DFT results

bare TiN(100) surface, reaction [C5H4N]* + MoF6 → F* + [C5H4N]MoF5* at a full inhibitor layer of pyridine (bound by pyridine → C5H4N* + ½ H2; 4.5 per nm²), 1.78 nm² slab cell, gas phase at 10 Pa
functional: transition-state theory on optB88-vdW//r2SCAN+rVV10
remark: not checked against measurements; each molecule is taken to wait as the bound ion; from a constrained structure, not a true saddle; in the adsorbed product the ligand only bridges to the surface; its electronic state is in doubt; the adsorbed precursor is ionized, so this holds only at about one per cell; the product can fall back, so it assumes a further step that takes 1 s; the top may be a constrained point on the way into the layer; with estimated vibrations
log10 of the net rate per site in s⁻¹, ignoring competing reactions (250 °C): -13.0
log10 of the net rate per site in s⁻¹, ignoring competing reactions (400 °C): -8.0
log10 of the net rate per site in s⁻¹, ignoring competing reactions (550 °C): -6.7

a-InGaZnO (In:Ga:Zn = 4:2:3), O atom (bonded to 1 In and 2 Ga; 3.12 Å from the defect) at interstitial H (charge -1; as H on metal; nearest metals Zn at 1.7 Å, In at 2.0 Å, Zn at 2.4 Å, Ga at 3.2 Å and In at 3.2 Å)
functional: r²SCAN
remark: not checked against measurements; a learned potential made the glass; usually not the lowest form at this charge; without the cell's charged background, about 0.2 eV higher per unit of positive charge; with the core hole its sign may differ
initial-state O 1s binding-energy shift (relative to its element's mean in the defect-free film): 0.30 eV
initial-state O 1s binding-energy shift (relative to the same atom without the defect): 0.09 eV

a-InGaZnO4 (cooling rate 3 K/ps), O atom (bonded to 2 In and 1 Ga; 3.13 Å from the defect) at an O vacancy (charge +2; the missing O was bonded to 1 In, 1 Ga and 1 Zn; nearest metals Zn at 2.2 Å, Ga at 2.5 Å, In at 2.7 Å, Ga at 3.2 Å and In at 3.4 Å)
functional: LAK on r2SCAN geometries
remark: such values missed their lab check; a learned potential made the glass
quadrupole coupling C_Q of ¹⁷O: 4.74 MHz

4H-SiC (space group P63mc), Nb on Si's site, on the 2a site with 4 C neighbours at a mean 1.88 Å
functional: DD-RSH-CAM
zero phonon line (hole capture at charge 0): 2.22 eV
relaxation energy (hole capture at charge 0): 0.37 eV
mean phonon energy (hole capture at charge 0): 86 meV
lower bound on the Huang Rhys factor (hole capture at charge 0): 4.3
classical barrier to nonradiative capture (hole capture at charge 0): 2.34 eV
emission peak if radiative (hole capture at charge 0): 1.85 eV

gas-phase abstraction from Zn(CH3)2 by atomic hydrogen to form Zn(CH2)(CH3) and H2
functional: CCSD(T)//ωB97X-D3(BJ)
reaction enthalpy at 298 K: -15.5 kJ/mol

gas-phase dissociative electron attachment e⁻ + Hf(NHMe)4 → Hf(NHMe)3 + NHMe⁻
functional: B2GP-PLYP-D3(BJ)//ωB97X-D3(BJ)
remark: not checked against measurements
thermochemical threshold energy at 0 K: 3.96 eV

reaction Co(EtCp)2(g) + 2 SiH2Cl2(g) → CoSi2(s) + 2 cyclo[C(CHCH3)CHCHCHCH](g) + H2(g) + 4 HCl(g)
functional: RPBE//rev-vdW-DF2
remark: this method missed its lab check, putting depositions too far uphill
electronic reaction energy: 3.10 eV
reaction free energy with each gas at 1 bar (200 °C): 0.19 eV
reaction free energy with each gas at 1 bar (300 °C): -0.34 eV
reaction free energy with each gas at 1 bar (400 °C): -0.88 eV

gas-phase ion-pair formation e⁻ + GaH(OtBu) → GaH⁻ + OtBu⁺ (rearranged) + e⁻
functional: CCSD(T)//ωB97X-D3(BJ)
remark: not checked against measurements
thermochemical threshold energy at 0 K: 8.29 eV

substitutional N at the S site in a freestanding 2H-WS2 monolayer under a compressive biaxial strain of 2%
functional: dielectric-dependent range-separated hybrid r2SCAN
remark: a charge is only barely stable
most stable charge with Fermi level in mid gap: -1 e
highest stable charge: 1 e
lowest stable charge: -1 e

reaction Me-amd* + O* → CH3NC(CH2)NCH3* + OH* on Ru(10-11), Me-amd: N,N'-dimethylacetamidinate
functional: harmonic transition-state theory on RPBE//rev-vdW-DF2
remark: the barrier may be too low, as DFT didn't follow the whole path
log10 of the forward rate constant in s⁻¹ (200 °C, per site at unit coverages): -1.8
log10 of the forward rate constant in s⁻¹ (300 °C, per site at unit coverages): 0.6
log10 of the forward rate constant in s⁻¹ (400 °C, per site at unit coverages): 2.4
log10 of the backward rate constant in s⁻¹ (300 °C, per site at unit coverages): 5.8

a 6-atom Ir cluster on Cu(100), unreacted with the surface
functional: r2SCAN+rVV10
remark: this method missed its lab check; a larger cell may hold a lower, longer shape
energy of the heaped or upright form less the flat-lying form: 1.70 eV

Si(100)-(2×1) slab fully F-capped at the dimers, one F per dimer atom, etch step (*Ge)SiF3 + F2(g) → *GeF + SiF4(g) (F2 breaking the last Si-Ge back bond; once the site has reacted with 2 F2; Ge in place of three of the site's Si neighbours), cell area 1.18 nm²
functional: rev-vdW-DF2//r2SCAN+rVV10
remark: not checked against measurements
adsorption energy before reaction (negative if bound): -0.08 eV
reaction energy (from the separated reactants to the separated products): -6.60 eV

aqueous cleavage of the Ga-O bond of Ga(OH)2(H2O)-OSn(OH)3 (a cluster model of an oxide of In, Ga, Zn or Sn, such as IGZO or ITO) by water, hydrolytic cleavage in neat water with 3 additional explicit waters
functional: ωB97M-V/C-PCM//B3LYP-D4
remark: this method missed its lab check; the change with temperature is unreliable; the metal has fewer neighbors than in many solids, so may react far more easily than its film; the metal may hold too few waters; ωB97M-V's barriers on metals are below measured ones; forms with a further bridge, which can be much lower, were left out
log10 of the Eyring rate per bond in s⁻¹ (80 °C, in pure water): 8.6
log10 of the Eyring rate per bond in s⁻¹ (160 °C, in pure water): 9.3

reaction of IrF6 gas with 3 CH3CH2I gas to form solid iridium, 3 C2H2(g), 6 HF(g) and 3 HI(g)
functional: rev-vdW-DF2
remark: this method missed its lab check, putting depositions too far uphill
electronic reaction energy: 3.83 eV
reaction free energy with each gas at 1 bar (200 °C): -2.39 eV
reaction free energy with each gas at 1 bar (300 °C): -3.52 eV
reaction free energy with each gas at 1 bar (400 °C): -4.66 eV

Sn at the coincidence interface of Al(111) with Al2-terminated α-Al2O3(0001), one solute per 0.83 nm² of interface, lattice-matched at 3:1 surface cells with a 30° twist, mismatch strain of 2.8% and 2.8% taken up by Al2O3
functional: r²SCAN
remark: not checked against measurements; an idealized interface, with no sites tried inside the Al2O3; the interface's composition is only metastable; the fracture surfaces are metastable; the host has moments that may be an artifact; the conductor would break within itself first
free-surface segregation energy from a substitutional site in bulk Al (negative if bound) (solute on the Al2O3 fracture surface): -1.56 eV

a-InGaZnO (In:Ga:Zn = 1:4:1), O atom (bonded to 3 Ga at 1.81 to 1.90 Å), sample 2, generated by quenching, no defect introduced
functional: HSE06 on r2SCAN geometries
remark: such values missed their lab check; a learned potential made the glass
quadrupole coupling C_Q of ¹⁷O: 5.69 MHz

an interstitial O2 molecule in amorphous In-Ga oxide (In:Ga = 1:2)
functional: r²SCAN
remark: a learned potential made the glass; not checked against measurements, and a related check on crystals missed
standard deviation over sites beside voids of the effective correlation energy U: 0.28 eV

a-Al2O3 between two Mo(110) contacts (6.2 extra O/nm²), O atom (bonded to 2 Al at 1.69 to 1.72 Å with an angle of 141°; 2.5 Å from the defect's centre; 2.6 Å into the amorphous Al2O3 from the electrode's outer plane) at a Mo vacancy (0.3 Å outside the electrode's outer plane) in a stack
functional: r2SCAN ΔSCF
remark: atoms' shifts narrowly missed their lab check; one small model of the interface; the stack has a lower, rebuilt form; the shift's zero is unsure by a few tenths of an eV
core-level O 1s binding-energy shift (relative to the mean line 3 to 5.5 Å from the metal in the amorphous Al2O3 without the defect): -1.74 eV

N DB with two Si back bonds near the Si3N4/Al0.25Ga0.75N interfaces on the polar faces, 5.2 Å into the amorphous Si3N4 from interface 1, the metal face, (0001), of Al0.25Ga0.75N against Si3N4, total charge +1, reaction: N-H + H on an anion → bare N + H2
functional: r²SCAN
remark: one path at one site in one model; the bonds that change differ from those named; not checked against measurements
energy of the initial state relative to the neutral dangling bond alone, H2 in the gas and a hole at the valence edge of Al0.25Ga0.75N: -4.57 eV
energy of the final state relative to the neutral dangling bond alone, H2 in the gas and a hole at the valence edge of Al0.25Ga0.75N: -0.87 eV

methylated a-SiO2 (SiOCH model, 2.8 Si-CH3/nm², 1.4 OH/nm²) after the reaction O-H* + MoF6 → O-MoF5* + HF, H2 adsorbed, 1.45 nm² slab cell, gas phase at 10 Pa
functional: transition-state theory on HSE06-D3(BJ)//r2SCAN+rVV10
remark: not checked against measurements; one patch of a glass that a learned potential made; the slab may have a lower form
log10 of the equilibrium fractional coverage by the intact molecule, ignoring reactions (250 °C): -6.9

Al2Ca (space group Fd-3m), 0.2 atomic percent excess aluminum
functional: RPBE + dilute-defect thermodynamics
remark: the same calculation in r2SCAN missed its lab check on diffusion in compounds
effective activation energy at 300 °C of diffusion by the Al vacancy, formation plus migration: 2.33 eV
effective activation energy at 300 °C of diffusion by the Ca vacancy, formation plus migration: 1.14 eV
effective activation energy at 300 °C of diffusion by the Al antisite-vacancy pair, formation plus migration: 1.49 eV
effective activation energy at 300 °C of diffusion by the Ca antisite-vacancy pair, formation plus migration: 5.17 eV
effective activation energy at 300 °C of diffusion by the divacancy, formation plus migration: 2.64 eV
effective activation energy at 300 °C of diffusion by the Al interstitial, formation plus migration: 2.46 eV

dissociative electron attachment to gas-phase CBr2I2 yielding CBrI2⁻ + Br
functional: r2SCAN-D4//ωB97X-D3(BJ)
remark: not checked against measurements
thermochemical threshold energy at 0 K: -0.35 eV

surface-hydroxylated α-Al2O3(0001) with bridge-bonded OH at an areal density of 15.3 nm⁻², band of the bend of OH bonded to two Al (the 4th highest in wavenumber of 4 such; 4 modes per cell) at the reacting site before the step O-H* + O-MoF5* → (O)2MoF4* + HF (earlier: MoF6 binds at O-H and loses F as HF), simulation cell of 1.4 nm²
functional: r2SCAN+rVV10
remark: less sure, as it couples to atoms that were held
share of the named motion in the band: 64 %

SiF4_ads on molybdenum (110)
functional: rev-vdW-DF2
remark: this method missed its lab check
adsorption energy (negative if bound): -0.22 eV
formation energy (against HF(g), SiH4(g) and H2(g)): -5.37 eV